## orthorhombic SnNbSb [Fddd, orthorhombic]
r2SCAN results
bare conduction-electron plasma energy Ep: 2.72 eV
minimum unscreened ħω_p over polarizations: 2.31 eV
lowest plasmon frequency: 16.81 eV
solar absorptance αs (opaque): 46 %
visible light transmittance of a 10 nm film: 16 %
hyperbolic bandwidth: 0.00 eV

## cubic GaPtIrMg [F-43m, cubic]
r2SCAN results
bare conduction-electron plasma energy Ep: 5.40 eV
lowest plasmon frequency: 19.43 eV
plasmonic quality factor −ε1/ε2 at 633 nm: 0.18
solar absorptance αs (opaque): 41 %
visible light transmittance of a 10 nm film: 29 %
average interband dielectric loss factor ε″ over the 800–2500 nm band: 29

## tetragonal Au2BaP [I-4m2, tetragonal]
r2SCAN+rVV10 results
bare conduction-electron plasma energy Ep: 3.32 eV
minimum unscreened ħω_p over polarizations: 2.77 eV
lowest plasmon frequency: 11.99 eV
solar absorptance αs (opaque): 63 %
visible light transmittance of a 10 nm film: 48 %
hyperbolic bandwidth: 0.13 eV

## tetragonal Zn2Mg4La [P4_2/mnm, tetragonal]
r2SCAN results
bare conduction-electron plasma energy Ep: 3.42 eV
minimum unscreened ħω_p over polarizations: 3.26 eV
lowest plasmon frequency: 11.42 eV
plasmonic quality factor −ε1/ε2 at 633 nm: 0.97
solar absorptance αs (opaque): 29 %
visible light transmittance of a 10 nm film: 25 %

## orthorhombic Sn2InRh2NiLa3 [Amm2, orthorhombic]
r2SCAN results
bare conduction-electron plasma energy Ep: 2.87 eV
minimum unscreened ħω_p over polarizations: 2.40 eV
lowest plasmon frequency: 13.01 eV
solar absorptance αs (opaque): 46 %
visible light transmittance of a 10 nm film: 23 %
hyperbolic bandwidth: 0.00 eV

## tetragonal BiPdMg2 [P4/mmm, tetragonal]
r2SCAN results
bare conduction-electron plasma energy Ep: 7.29 eV
minimum unscreened ħω_p over polarizations: 6.60 eV
lowest plasmon frequency: 12.04 eV
plasmonic quality factor −ε1/ε2 at 633 nm: 2.1
solar absorptance αs (opaque): 20 %
visible light transmittance of a 10 nm film: 34 %

## hexagonal Al2Au3Mg3 [P6_3/mcm, hexagonal]
r2SCAN results
bare conduction-electron plasma energy Ep: 5.15 eV
minimum unscreened ħω_p over polarizations: 4.97 eV
lowest plasmon frequency: 9.74 eV
plasmonic quality factor −ε1/ε2 at 633 nm: 0.90
solar absorptance αs (opaque): 24 %
visible light transmittance of a 10 nm film: 19 %

## tetragonal Zn3AgTi8 [P4/mmm, tetragonal]
r2SCAN results
bare conduction-electron plasma energy Ep: 3.07 eV
minimum unscreened ħω_p over polarizations: 2.41 eV
lowest plasmon frequency: 15.12 eV
solar absorptance αs (opaque): 42 %
visible light transmittance of a 10 nm film: 17 %
hyperbolic bandwidth: 0.00 eV

## tetragonal InCu2Er2 [P4/mbm, tetragonal]
r2SCAN results
bare conduction-electron plasma energy Ep: 4.14 eV
minimum unscreened ħω_p over polarizations: 3.42 eV
lowest plasmon frequency: 13.73 eV
plasmonic quality factor −ε1/ε2 at 633 nm: 0.15
solar absorptance αs (opaque): 40 %
visible light transmittance of a 10 nm film: 33 %

## tetragonal Zn2LaGe2 [I4/mmm, tetragonal]
r2SCAN results
bare conduction-electron plasma energy Ep: 5.20 eV
minimum unscreened ħω_p over polarizations: 4.15 eV
lowest plasmon frequency: 13.97 eV
plasmonic quality factor −ε1/ε2 at 633 nm: 0.02
solar absorptance αs (opaque): 42 %
visible light transmittance of a 10 nm film: 21 %

## Ti2AuIn [P4/mmm]
r2SCAN results
bare conduction-electron plasma energy Ep: 4.66 eV
minimum unscreened ħω_p over polarizations: 3.57 eV
lowest plasmon frequency: 13.04 eV
solar absorptance αs (opaque): 46 %
visible light transmittance of a 10 nm film: 30 %
hyperbolic bandwidth: 0.00 eV

## Pt2ZrIn [Pmmn]
r2SCAN results
bare conduction-electron plasma energy Ep: 4.08 eV
minimum unscreened ħω_p over polarizations: 3.27 eV
lowest plasmon frequency: 12.95 eV
solar absorptance αs (opaque): 45 %
visible light transmittance of a 10 nm film: 24 %
hyperbolic bandwidth: 0.00 eV

## rhombohedral PdGe2Te4 [R-3m, rhombohedral]
r2SCAN+rVV10 results
bare conduction-electron plasma energy Ep: 2.31 eV
minimum unscreened ħω_p over polarizations: 1.82 eV
lowest plasmon frequency: 17.31 eV
plasmonic quality factor −ε1/ε2 at 633 nm: 0.13
solar absorptance αs (opaque): 42 %
visible light transmittance of a 10 nm film: 25 %

## tetragonal Sn2Ni9Nb [P4/mmm, tetragonal]
r2SCAN results
bare conduction-electron plasma energy Ep: 2.03 eV
minimum unscreened ħω_p over polarizations: 1.32 eV
lowest plasmon frequency: 16.31 eV
plasmonic quality factor −ε1/ε2 at 633 nm: 0.27
solar absorptance αs (opaque): 36 %
visible light transmittance of a 10 nm film: 20 %

## cubic Mn4ZrSc [F-43m, cubic]
r2SCAN results
bare conduction-electron plasma energy Ep: 2.88 eV
lowest plasmon frequency: 8.01 eV
plasmonic quality factor −ε1/ε2 at 633 nm: 0.07
solar absorptance αs (opaque): 42 %
visible light transmittance of a 10 nm film: 24 %
average interband dielectric loss factor ε″ over the 800–2500 nm band: 41

## tetragonal AgCu3Pd4 [P4/mmm, tetragonal]
r2SCAN results
bare conduction-electron plasma energy Ep: 5.64 eV
minimum unscreened ħω_p over polarizations: 5.31 eV
plasmonic quality factor −ε1/ε2 at 633 nm: 0.42
solar absorptance αs (opaque): 37 %
visible light transmittance of a 10 nm film: 27 %
hyperbolic bandwidth: 0.00 eV

## orthorhombic Co2Sc2Pa [Immm, orthorhombic]
r2SCAN results
bare conduction-electron plasma energy Ep: 3.74 eV
minimum unscreened ħω_p over polarizations: 1.85 eV
lowest plasmon frequency: 15.70 eV
solar absorptance αs (opaque): 43 %
visible light transmittance of a 10 nm film: 15 %
hyperbolic bandwidth: 0.00 eV

## Y2Cu2Sn [Cmmm]
r2SCAN results
bare conduction-electron plasma energy Ep: 4.23 eV
minimum unscreened ħω_p over polarizations: 3.18 eV
lowest plasmon frequency: 13.70 eV
plasmonic quality factor −ε1/ε2 at 633 nm: 0.11
solar absorptance αs (opaque): 42 %
visible light transmittance of a 10 nm film: 35 %

## tetragonal CdPdTi [P4/nmm, tetragonal]
r2SCAN results
bare conduction-electron plasma energy Ep: 4.81 eV
minimum unscreened ħω_p over polarizations: 2.78 eV
lowest plasmon frequency: 10.32 eV
plasmonic quality factor −ε1/ε2 at 633 nm: 0.47
solar absorptance αs (opaque): 35 %
visible light transmittance of a 10 nm film: 22 %

## B2 RhMg
r2SCAN results
bare conduction-electron plasma energy Ep: 7.20 eV
lowest plasmon frequency: 15.33 eV
plasmonic quality factor −ε1/ε2 at 633 nm: 0.49
solar absorptance αs (opaque): 31 %
visible light transmittance of a 10 nm film: 38 %
average interband dielectric loss factor ε″ over the 800–2500 nm band: 14

## trigonal Hf3GeCN [P-3m1, trigonal]
r2SCAN results
bare conduction-electron plasma energy Ep: 4.16 eV
minimum unscreened ħω_p over polarizations: 3.89 eV
lowest plasmon frequency: 19.81 eV
plasmonic quality factor −ε1/ε2 at 633 nm: 0.17
solar absorptance αs (opaque): 39 %
visible light transmittance of a 10 nm film: 22 %

## monoclinic La4SiSbSe2 [P2/m, monoclinic]
r2SCAN+rVV10 results
bare conduction-electron plasma energy Ep: 3.16 eV
minimum unscreened ħω_p over polarizations: 3.10 eV
lowest plasmon frequency: 0.84 eV
transparency window width above the plasmon energy: 0.00 eV
solar absorptance αs (opaque): 66 %
visible light transmittance of a 10 nm film: 50 %

## orthorhombic Ga8Cu3Ni2 [Cmmm, orthorhombic]
r2SCAN results
bare conduction-electron plasma energy Ep: 7.52 eV
minimum unscreened ħω_p over polarizations: 7.32 eV
lowest plasmon frequency: 14.84 eV
plasmonic quality factor −ε1/ε2 at 633 nm: 0.02
solar absorptance αs (opaque): 28 %
visible light transmittance of a 10 nm film: 18 %

## orthorhombic Co2Sc6Ge [Immm, orthorhombic]
r2SCAN results
bare conduction-electron plasma energy Ep: 1.57 eV
minimum unscreened ħω_p over polarizations: 1.13 eV
lowest plasmon frequency: 14.16 eV
solar absorptance αs (opaque): 44 %
visible light transmittance of a 10 nm film: 22 %
hyperbolic bandwidth: 0.00 eV